{"compound": "Mo(CH3C(O)CHC(CH2)O)(acac) adsorbed on Mo(111)", "system": "acac: acetylacetonate", "method": "rev-vdW-DF2", "nearest-neighbor distance from adsorbate Mo to surface Mo [Å]": 2.53, "shortest interfacial C–Mo bond, adsorbate C to surface Mo [Å]": 2.27, "shortest interfacial O–Mo bond, adsorbate O to surface Mo [Å]": 2.01, "longest C–C bond in the adsorbed species [Å]": 1.51, "longest C-O bond length in the adsorbate [Å]": 1.38, "longest Mo-O bond length in the adsorbate [Å]": 2.20}